DFT results

a dielectric-dependent hybrid with spin–orbit coupling run on NaSbO3/PbTiO3 grown on LaAl0.5Ga0.5O3(001) (remark: this method failed a lab check: barrier for electrons) finished: conduction band offset E_c(PbTiO3) − E_c(NaSbO3) = 0.781 eV
r²SCAN+rVV10 run on CuBS2(101) (I-42d) with a Si3N4(11-20) (P6_3/m) overlayer finished: work of interfacial separation = 1.62 J/m², minimum atom–atom distance between film and substrate = 1.69 angstrom, dipole-induced potential shift at the interface = 2.93 eV